Computed values

La3Bi6Sb2As in C2/m, #12 by GGA-PBEsol -> average nearest-neighbor distance around Sb (CN = 12) 3.454 Å, average nearest-neighbor distance around As (CN = 12) 3.408 Å